Simulation summary

Calculations on the Σ = 5 (210) symmetric tilt boundary about [001] in fcc copper decorated with substitutional silicon (one Si atom per 0.14 nm² of boundary, pulled along its normal at 0 K with the lateral lattice held, 30-site bicrystal 3.6 Å across at its narrowest with boundaries 12 Å apart, strain counted from the clean bicrystal's length, tension positive) with r²SCAN (remark: not fully relaxed) yield a stress along the loading direction at 15% strain of 10.9 GPa and a stress along the loading direction at 21% strain of 10.2 GPa.